{"compound": "O₈PuSe₂Sr", "space_group": "P-1", "method": "r2SCAN+U", "Pu 6d orbital occupancy per atom": 1.5, "centre of gravity of the occupied Pu 6d states with respect to the top of the valence band [eV]": -3.89, "Pu 5f orbital occupancy per atom": 4.8, "centre of gravity of the occupied Pu 5f states with respect to the top of the valence band [eV]": -2.18, "Se 4p orbital occupancy per atom": 2.1, "centre of gravity of the occupied Se 4p states with respect to the top of the valence band [eV]": -4.49}
{"compound": "Rb3H3P2O8", "space_group": "C2/m", "method": "r²SCAN", "average Rb Bader charge [e]": 0.90, "average H Bader charge [e]": 0.65, "average P Bader charge [e]": 3.85, "average O Bader charge [e]": -1.54}
{"compound": "Ge₂La₃Sc", "space_group": "Immm", "method": "r²SCAN", "CIE L*": 74, "CIELAB red-green coordinate a*": 3, "CIELAB yellow-blue coordinate b*": 3, "CIE 1976 a,b chroma": 5}
{"compound": "Al₄LuNi", "space_group": "Cmcm", "method": "r²SCAN", "remark": "metallic, and in good metals electrons carry most of the heat", "ratio of bulk modulus to shear modulus": 1.57, "longitudinal speed of sound [km s⁻¹]": 5.82, "shear wave velocity [km s⁻¹]": 3.41, "mean acoustic wave velocity [km s⁻¹]": 3.78, "ΘD [K]": 442, "κL,min [W/mK]": 1.1}